Computed values

Crystal, Symmetry, Method, Result
monoclinic In1 Ru1 Zr2, #10, r2SCAN, average net Bader charge per Zr atom 1.26 e; average net Bader charge per Ru atom -1.65 e; average net Bader charge per In atom -0.87 e
EuGa2, P6/mmm, r2SCAN, average net Bader charge per Eu atom 1.34 e; average net Bader charge per Ga atom -0.67 e